DFT results

| crystal | case | theory | remark | segregation energy from a substitutional site in bulk NiAl (negative if bound) (most stable site) [eV] |
|---|---|---|---|---|
| Al-site Ti at the [1-10] symmetric tilt Σ3 (111) grain boundary in CsCl-type NiAl | one solute atom per 0.57 nm² | DFT-r2SCAN | not checked against measurements | -0.36 |